Within HSE06, IrSe₂Br (Pca2₁) is found to have a theoretical least direct gap of 1.98 eV.

SrCuTeF (P4/nmm) was studied in HSE06, where its theoretical least direct gap equals 2.54 eV.